formula, symmetry, system, functional, remark, result
V₂NAs, P6₃/mmc, -, r2SCAN, -, density of electronic states g(E) within roughly 0.2 eV on either side of the Fermi level 0.772 states/eV per atom
In3Te, P4/mmm, "(110) surface, 5.6 Å film", r2SCAN+SOC, -, density of electronic states g(E) within roughly 0.2 eV on either side of the Fermi level 0.474 states/eV per atom
FePtNi, -, "(100)-oriented slab, about 8 Å thick, orientation given in the ordered crystal's axes, with manganese in place of the outermost iron", PBEsol, -, density of electronic states g(E) within roughly 0.2 eV on either side of the Fermi level 0.823 states/eV per atom; near-E_F spin polarization -38.36 %; maximum local spin moment 3.748 μB
Ta3In2Se6, R32, "(10-11) surface, 10.1 Å film", PBEsol, -, density of electronic states g(E) within roughly 0.2 eV on either side of the Fermi level 0.401 states/eV per atom
TiNiSi-type YPdAl, -, "(001) face, d_slab = 3.8 Å", r2SCAN, -, density of electronic states g(E) within roughly 0.2 eV on either side of the Fermi level 0.771 states/eV per atom
La6ZnBi2, P-62m, "(10-10) surface, 7.5 Å film", PBEsol, -, density of electronic states g(E) within roughly 0.2 eV on either side of the Fermi level 1.698 states/eV per atom
CaAuGa, -, "(100)-oriented slab, about 8 Å thick, orientation given in the ordered crystal's axes, with barium in place of the outermost calcium", PBEsol, -, density of electronic states g(E) within roughly 0.2 eV on either side of the Fermi level 0.608 states/eV per atom
EuNiGe3, I4mm, "(100) surface, 4.3 Å film", HSE06, doubtful, density of electronic states g(E) within roughly 0.2 eV on either side of the Fermi level 0.410 states/eV per atom
Ti₂Au₂C, R3̄m, "(101̄1) face, d_slab = 7.9 Å", r2SCAN, doubtful, density of electronic states g(E) within roughly 0.2 eV on either side of the Fermi level 0.635 states/eV per atom
NiAuSnBi, P3m1, -, r2SCAN, -, density of electronic states g(E) within roughly 0.2 eV on either side of the Fermi level 0.452 states/eV per atom; ⟨v_F⟩ 7.697 10⁵ m/s
VMo, Pmmn, "(100) face, d_slab = 9.2 Å", HISS, -, density of electronic states g(E) within roughly 0.2 eV on either side of the Fermi level 0.691 states/eV per atom
Mg₂Rh₂Al, P4/mbm, "(100) face, d_slab = 6.3 Å", HSE06, -, density of electronic states g(E) within roughly 0.2 eV on either side of the Fermi level 0.314 states/eV per atom